Crystal & Space group & System & Theory & Remark & Vacuum work function [eV] \\
\hline
rhombohedral Fe2CoNi intermetallic & R3m, rhombohedral & (11-20) facet, d_slab = 6.2 Å & r2SCAN+rVV10 & doubtful: the cells may differ in a second way, such as a distortion that only some of them made, so their differences needn't come from the stated change & 4.1 \\
TaAs & P63/mmc & (10-10) surface, 17.3 Å film & DFT (r2SCAN) & - & 4.4 \\
MoCoNi2 intermetallic & - & slab model of the (001) surface, film thickness ca. 8 Å, {0001} surface in the underlying hexagonal setting, Pt substitution at the outermost Co positions & DFT (r2SCAN) & - & 5.3 \\
orthorhombic SrIn2Bi intermetallic & Pmmn, orthorhombic & (100) facet, d_slab = 7.3 Å & DFT-PBEsol & - & 2.8 \\
orthorhombic AgCu intermetallic & Cmmm, orthorhombic & (001) facet, d_slab = 4.1 Å & DFT (r2SCAN) & doubtful & 4.3 \\
orthorhombic SrAuAg intermetallic & Pnma, orthorhombic & (110) facet, d_slab = 4.0 Å & DFT (r2SCAN) & - & 3.0 \\
monoclinic Mo2Nb2CN3 & P2/m, monoclinic & (110) facet, d_slab = 12.7 Å & r2SCAN+rVV10 & - & 3.8 \\
Zr5Ru4Cu & P4/mmm & (110) surface, 9.1 Å film & hybrid DFT (HSE06) & - & 4.2 \\
rhombohedral hafnium titanium carbide HfTi2C2 & R-3m, rhombohedral & (11-20) facet, d_slab = 7.9 Å & hybrid DFT (HSE06) & - & 3.2 \\
tetragonal scandium zirconium nitride ScZr4N5 & I4/m, tetragonal & (110) facet, d_slab = 5.1 Å & DFT-PBEsol & doubtful & 2.5 \\
trigonal titanium aluminum oxide Ti6Al2O & P-3m1, trigonal & (0001) facet, d_slab = 18.5 Å & DFT (r2SCAN) & - & 4.5 \\
monoclinic niobium titanium selenide Nb2TiSe6 & C2/m, monoclinic & 2D sheet, N = 2 layers & DFT (LDA) & - & 5.3 \\
tetragonal CaGa3Al intermetallic & I4mm, tetragonal & (100) facet, d_slab = 10.8 Å & hybrid DFT (HSE06) & - & 3.9 \\
monoclinic vanadium palladium nickel germanide VPd2NiGe2 & P2_1/m, monoclinic & (100) facet, d_slab = 18.6 Å & DFT (r2SCAN) & - & 4.6 \\
hexagonal BaGeAs & P-6m2, hexagonal & (11-20) facet, d_slab = 4.6 Å & DFT (r2SCAN) & doubtful & 3.1 \\
monoclinic calcium hafnium tantalum nitride Ca3Hf2TaN6 & C2/m, monoclinic & (100) facet, d_slab = 20.8 Å & SOGGA & doubtful & 1.9 \\
Ca3Mg3In2Ga intermetallic & - & slab model of the (10-10) surface, approximately 14 Å thick, indexed in the ordered unit cell, with Ba on the outermost Ca sites & hybrid DFT (HSE06) & - & 2.6 \\
orthorhombic Ni2LaSbN & Cmcm, orthorhombic & (100) facet, d_slab = 5.6 Å & BLYP & - & 3.4 \\
Ag2CuSn & Pmmn & (100) surface, 6.9 Å film & DFT-PBEsol & - & 4.6 \\
Co2Sr3O4Cl2 & - & slab model of the (101) surface, approximately 8 Å thick, with Fe on the outermost Co sites & DFT-PBEsol & - & 4.0 \\
tetragonal Ca6AuAg intermetallic & I4/mmm, tetragonal & (100) facet, d_slab = 13.0 Å & r2SCAN+D3(BJ)-ATM & - & 2.9 \\
Zr3PdAu2Zn3 & P-62m & (10-10) surface, 12.9 Å film & HISS & - & 4.2 \\
orthorhombic Sr3ZnIn intermetallic & Cmcm, orthorhombic & (001) facet, d_slab = 5.6 Å & hybrid DFT (HSE06) & - & 2.7 \\
rhombohedral AgCu6 intermetallic & R-3, rhombohedral & (11-20) facet, d_slab = 3.4 Å & TM & - & 4.6 \\